Computed values

Compound, Symmetry, Theory, Result
ZrBi2, "Pnnm, no. 58", G0W0 from r2SCAN, lifetime of electrons at 2 eV by G0W0 8.8 fs; inelastic mean free path of electrons at 2 eV by G0W0 1.66 nm; inelastic mean free path of electrons at 5 eV by G0W0 0.4 nm; lifetime of holes at 2 eV by G0W0 10.4 fs; inelastic mean free path of holes at 2 eV by G0W0 2.9 nm
Sc2N, "R-3m, no. 166", rev-vdW-DF2, volume 15.7 Å³ per atom